Simulation summary

PdAu [R-3m], (11-20) surface, 7.2 Å film by PBE => work function φ 4.9 eV
ZnHg2S2Se [P3m1], (11-20) surface, 8.3 Å film by Stillinger-Weber (force field) => E_surf 0.7 J/m2
IrCo [R-3m, rhombohedral] by SevenNet-l3i5 (machine-learned potential) (remark: not the ground state) => mean atomic volume 13 Å3/atom
Li4Ag4SO3 [Imm2] by PBEsol => hole eff. mass (directional harmonic avg.) 1.543 m_e
gamma′-AlCo3 by optB88-vdW => Poisson's ratio (Voigt–Reuss–Hill average) 0.397
Sn2S3Se [P3m1, trigonal], Ga_{Sn} center (next to 6 S), doped at 1 in 8, biaxially strained by +1% in the (0001) plane by LDA => computed E_gap (HOMO-LUMO) 0.000 eV
platinum diselenide, neutral V_{Pt} center in a sheet, supercell of 36 atoms, under selenium-rich conditions by PBE => formation energy E_f 2.1 eV
BiSb3Te6 [Pm, monoclinic], 2D slab, number of layers: 2 by PBE+D3(BJ) => electron affinity χ 4.3 eV